First-principles data

r2SCAN run on LiAlGeTe4 (I-4) finished: formation enthalpy = -0.5 eV atom⁻¹
r2SCAN+rVV10 run on Sn2Te2Se (C2/m) finished: formation enthalpy = -0.3 eV atom⁻¹
r2SCAN+rVV10 run on SnTaS3 (P-1) finished: formation enthalpy = -0.9 eV atom⁻¹
r2SCAN run on SrAl2S4 (C2/c) finished: formation enthalpy = -1.7 eV atom⁻¹